Calculated properties

- amorphous InGaZnO4 with a low mass density of 5.24 g cm⁻³, O atom (neighbours Ga at 1.83 Å (which has 4 O), Zn at 1.90 Å (3 O), In at 2.08 Å (6 O); 2.93 Å from the defect) at an O vacancy (charge 0; the missing O was bonded to 2 Ga and 2 Zn; nearest metals Ga at 1.5 Å, Ga at 1.6 Å, Zn at 2.5 Å, Zn at 3.3 Å and Zn at 3.6 Å), 1 eV smearing, energy calibration from the experimental ZnO peak position: r2SCAN with a full core hole (remark: not checked against measurements; a learned potential made the glass) oxygen K-edge photoabsorption cross section at peak 1 of 2 0.85 Mb, cross section at the 2nd of 2 maxima in the O K-edge NEXAFS 1.00 Mb